compound	space group	case	method	remark	result
Mo(110)-(2×1)-O, 0.5 ML O in threefold hollow sites	-	one impact of a neutral 25 eV Ar atom, 0° incidence, targeted 0.1 Å from the highest atom, which is O, passing 0.10 Å from O 1.1 Å over the top and 1.65 Å from Mo level with the top, 0 K slab, z positive into the surface from the host's highest atom	r²SCAN molecular dynamics	one trajectory, not a mean	gain in potential energy (at 376.6 fs) 11.67 eV
amorphous InGaZnO_x (In/Ga/Zn molar ratio 1/3/6)	-	Ga atom (bonded to 4 O; 2.60 Å from the defect) at interstitial H (charge -1; as a hydroxyl; nearest metals Zn at 2.3 Å, Zn at 2.4 Å, Ga at 2.6 Å, Zn at 2.6 Å and In at 3.0 Å)	HSE06 on r²SCAN geometries	such values missed their lab check; a learned potential made the glass; metals trap two of the electrons, and in HSE06 such forms are almost never as stable as charge +1; includes a lasting rearrangement of the glass	quadrupole coupling C_Q of ⁷¹Ga 14.4 MHz
theta-Al2O3	C2/m	Mg on Al's site next to Si on Al's site, charge +1, spin 1/2, on the Al site with 4 O at a mean 1.77 Å and the Al site with 6 O at a mean 1.93 Å, about C1 symmetry	DD-PBE0 on HSE06 geometries	HSE06, which gave the structure, may spread the hole too far	net spin on all the Al atoms -0.01 electrons; net spin on all the Mg atoms 0.00 electrons; net spin on all the O atoms 1.02 electrons; net spin on all the Si atoms 0.00 electrons
WSi₂ (tungsten disilicide)	I4/mmm	H at a vacancy trap on the Si sublattice	DFT-r2SCAN	not checked against measurements	log10 of the vacancies per host atom needed to trap half of the H (100 °C) -24.6; log10 of the vacancies per host atom needed to trap half of the H (400 °C) -13.9; log10 of the vacancies per host atom needed to trap half of the H (800 °C) -9.0